According to r2SCAN+rVV10 with HSE06 band edges, I-43m Li3NbO4(110) on F-43m NbRuSb(110) has a valence band offset of Li3NbO4 with respect to NbRuSb of -3.66 eV and a conduction band offset of Li3NbO4 with respect to NbRuSb of 0.826 eV.
According to r2SCAN+rVV10 with HSE06 band edges, Fm-3m NdN(100) on P21/c TaON(100) (remark: 4f levels left out) has a valence band offset of NdN with respect to TaON of 2.90 eV and a conduction band offset of NdN with respect to TaON of 0.319 eV.
At the r2SCAN+rVV10 with HSE06 band edges level, Ibam SiSe2(010) on I-42d CuGaSe2(101) shows a valence band offset of SiSe2 with respect to CuGaSe2 of -1.41 eV and a conduction band offset of SiSe2 with respect to CuGaSe2 of -0.118 eV.
At the r2SCAN+rVV10 with HSE06 band edges level, rhombohedral B6As(10-11) grown on cubic CaTe(100) shows a valence band offset of B6As with respect to CaTe of 0.174 eV and a conduction band offset of B6As with respect to CaTe of 1.54 eV.
At the r2SCAN+rVV10 with HSE06 band edges level, F-43m TbNiSb(110) on Cc Cu2SiSe3(010) (remark: 4f levels left out) shows a valence band offset of TbNiSb with respect to Cu2SiSe3 of 0.546 eV and a conduction band offset of TbNiSb with respect to Cu2SiSe3 of -0.420 eV.
According to r2SCAN+rVV10 with HSE06 band edges, rhombohedral NaHF2(01-12) grown on trigonal SiO2(01-11) has a valence band offset of NaHF2 with respect to SiO2 of -0.745 eV and a conduction band offset of NaHF2 with respect to SiO2 of 0.802 eV.
At the r2SCAN+rVV10 with HSE06 band edges level, orthorhombic SiSe2(110) grown on orthorhombic Sr2Ta2O7(010), coincidence cell 2 shows a valence band offset of SiSe2 with respect to Sr2Ta2O7 of 0.889 eV and a conduction band offset of SiSe2 with respect to Sr2Ta2O7 of -0.811 eV.
According to r2SCAN+rVV10 with HSE06 band edges, cubic Ba2MgWO6(111) grown on rhombohedral Ba3As2O8(0001) has a valence band offset of Ba2MgWO6 with respect to Ba3As2O8 of 1.35 eV and a conduction band offset of Ba2MgWO6 with respect to Ba3As2O8 of -0.631 eV.
According to r2SCAN+rVV10 with HSE06 band edges, Pna21 MgSiN2(010) on P-3m1 La2O3(01-11) has a valence band offset of MgSiN2 with respect to La2O3 of 0.694 eV and a conduction band offset of MgSiN2 with respect to La2O3 of 1.01 eV.
At the r2SCAN+rVV10 with HSE06 band edges level, tetragonal Cu2CdSnS4(001) grown on cubic ZnS(100) shows a valence band offset of Cu2CdSnS4 with respect to ZnS of 0.0807 eV and a conduction band offset of Cu2CdSnS4 with respect to ZnS of -2.25 eV.
At the r2SCAN+rVV10 with HSE06 band edges level, rhombohedral Ca2AsI(0001) grown on cubic Si(100), coincidence cell 4 shows a valence band offset of Ca2AsI with respect to Si of -0.0858 eV and a conduction band offset of Ca2AsI with respect to Si of 0.903 eV.
According to r2SCAN+rVV10 with HSE06 band edges, trigonal InSiTe3(0001) grown on 4H-CdBr2(0001) [4H polytype] has a valence band offset of InSiTe3 with respect to CdBr2 of 2.52 eV and a conduction band offset of InSiTe3 with respect to CdBr2 of -0.495 eV.
According to r2SCAN+rVV10 with HSE06 band edges, F-43m BeSe(110) on R-3m B(01-12) has a valence band offset of BeSe with respect to B of -1.40 eV and a conduction band offset of BeSe with respect to B of -0.116 eV.
At the r2SCAN+rVV10 with HSE06 band edges level, cubic KBr(110) grown on orthorhombic Zn2SnO4(001) [spinel (100)] shows a valence band offset of KBr with respect to Zn2SnO4 of -0.934 eV and a conduction band offset of KBr with respect to Zn2SnO4 of 1.77 eV.
At the r2SCAN+rVV10 with HSE06 band edges level, hexagonal MoS2(0001) grown on rhombohedral MgPdF6(0001), coincidence cell 2 shows a valence band offset of MoS2 with respect to MgPdF6 of 3.36 eV and a conduction band offset of MoS2 with respect to MgPdF6 of 0.567 eV.
According to r2SCAN+rVV10 with HSE06 band edges, R3m InSe(0001) on P21/m Zn3Mo2O9(001) has a valence band offset of InSe with respect to Zn3Mo2O9 of 1.32 eV and a conduction band offset of InSe with respect to Zn3Mo2O9 of -1.96 eV.